{"compound": "Pd9Mg2Cd", "space_group": "P-3m1, trigonal", "method": "MS-B86bl", "ΔH_f [eV atom⁻¹]": -0.39}
{"compound": "La2Ag2ZnHgGa4", "space_group": "C222, orthorhombic", "method": "PET-OMat-S (machine-learned potential)", "ΔH_f [eV atom⁻¹]": -0.46}